Simulation summary

formula, symmetry, case, theory, remark, result, lab value
Li2NbBiO6, #148, "(11-20) surface plane, 10.4 Å thick film", PBE, doubtful: it includes the strain energy of another functional's geometry, surface energy 0.83 J/m², -
AlGa3P2As2, #160, -, r2SCAN+rVV10, -, calculated band gap 1.55 eV, -
PbSnSSe, #160, "(11-20) surface plane, 6.4 Å thick film", optB88-vdW, -, electron affinity 4.18 eV, -
CdHgSSe, #160, "(11-20) surface plane, 6.4 Å thick film", HSE03, -, calculated smallest direct gap 1.782 eV, -
Zr2Mo2S7Br, P3m1, middle pair, PBE+D3(BJ), -, lattice constant a 6.709 Å; lattice constant c 12.17 Å; shortest distance between the two Br atoms 4.650 Å, -
ordered Ge0.7Si0.3, #8, "neutral Si vacancy defect (site 3 of 3), 30-atom supercell", PBEsol, -, mean outward shift of the defect site's first shell of neighbours -0.400 Å; largest shift of a host atom 0.686 Å, -
La2YNbO7, #40, -, PBE, doubtful, electron effective mass 1.52 electron masses, -
TiWAl6, #12, "neutral Al vacancy defect (next to 8 Al, 3 Ti and 1 W), 24-atom supercell", r2SCAN, -, mean outward shift of the defect site's first shell of neighbours -0.039 Å; largest shift of a host atom 0.152 Å, -
RuPt4, #139, -, PBE, -, density of states within about 0.2 eV of the Fermi level 1.249 states/eV per atom; shear modulus (Hill average) 99.68 GPa; Young's modulus (Hill average) 265.5 GPa; elastic constant C11 434.1 GPa; elastic constant C12 158.1 GPa; elastic constant C13 204.3 GPa, -
Ga6PNAs3Sb, #8, -, HSE06, -, calculated band gap 0.00 eV, -
Sn2GeSeTe2, #156, "(11-20) surface plane, 6.5 Å thick film", WC, doubtful: it includes the strain energy of another functional's geometry, surface energy 0.48 J/m², -
In2Al2PAs3, #8, "(010) surface plane, 8.2 Å thick film", PBE0@PBE, -, ionization energy 5.95 eV, -
CdSb, #61, "(010) surface plane, 12.4 Å thick film", LDA, doubtful: it includes the strain energy of another functional's geometry, surface energy 0.48 J/m², -
Fe2PCl, #99, "2D sheet, 2L", LDA, doubtful, work function 5.60 eV, -
Fe2CoPd, #123, "(110) surface plane, 7.6 Å thick film", PBEsol, -, mean distance to the nearest neighbour 2.423 Å; distance between the film's outermost nuclei 5.786 Å; shortest distance between two atoms 2.341 Å, -
ordered In0.75Ga0.25As, #215, -, PBE, -, lattice constant a 6.078 Å, -
Si3CGe2, #119, "(100) surface plane, 5.4 Å thick film", PBEsol, -, surface energy 1.09 J/m², -
calcite-type TiBO3, #167, -, PBEsol, -, magnetic moment 0.20 μB per atom, -
Sn4GeSeTe4, #160, -, AM05, -, calculated band gap 0.17 eV, -
Ni3S4, I41/amd, "Mg substituting for Ni (6-fold site), 1 in 12", r2SCAN, -, density of states within about 0.4 eV of the Fermi level 0.516 states/eV per atom, -
NiAg, #187, "(11-20) surface plane, 6.8 Å thick film", PBE, -, density of states within about 0.2 eV of the Fermi level 1.173 states/eV per atom; largest spin moment on one atom 0.613 μB, -
AgCuI2, P3m1, -, PBEsol, -, formation energy -0.30 eV per atom, -
MgMnS2, #8, -, PBE, not the ground state, shortest distance between two atoms 2.579 Å, -
Ti2Mo2CN, #44, "(100) surface plane, 8.4 Å thick film", PBEsol, -, mean distance to the nearest neighbour 2.018 Å; distance between the film's outermost nuclei 6.606 Å; shortest distance between two atoms 1.940 Å, -
α-quartz SiO2, -, -, optB88-vdW, doubtful: it includes the strain energy of another functional's geometry, formation energy -2.79 eV per atom, "formation enthalpy -910.94 kJ/mol (alpha, 298 K)"
KMnP, #129, "(100) surface plane, 5.7 Å thick film", SevenNet-0 (machine-learned potential), not the ground state, surface energy 0.60 J/m², -
BAlN2, #156, -, CHGNet 0.3.0 (machine-learned potential), -, volume 8.2 Å³ per atom, -
A15 Ta3Sn, -, -, PBEsol, doubtful, density of states within about 0.4 eV of the Fermi level 0.920 states/eV per atom, -
hexagonal GeSb2Te4, #166, "neutral Ge vacancy defect, 28-atom supercell", optB88-vdW, -, density of states within about 0.4 eV of the Fermi level 0.463 states/eV per atom, -
ordered GaSe0.5S0.5, #187, "Zn-for-Ga substitution (next to 1 Ga and 3 Se), 1 in every 16 substituted", HSE03, doubtful, net spin moment of the cell 0.500 μB; largest spin moment on one atom 0.080 μB, -
RuNi3, Pmmn, "(001) surface, 8.6 Å film", PBEsol, -, surface energy 2.82 J/m², -
hexagonal Pd2Si, -, "(10-10) surface plane, 16.8 Å thick film", PET-MAD-S 1.6 (machine-learned potential), -, surface energy 1.63 J/m², -